First-principles data

Q: What does PBEsol give for monoclinic MoSi3C4 (Cm)?
A: The ΘD (elastic) is 770.5 K.

Q: What does PBEsol give for orthorhombic La5IrGa2 (Pbam)?
A: The ΘD (elastic) is 169.7 K.

Task: estimate the MACE-MPA-0 (machine-learned potential) result for Cs2AcBiTe4 (P2/m).
Answer: ΘD (elastic) 141.4 K

Task: estimate the SevenNet-l3i5 (machine-learned potential) result for monoclinic ordered Na0.875Li0.125O (C2/m).
Answer: ΘD (elastic) 412.1 K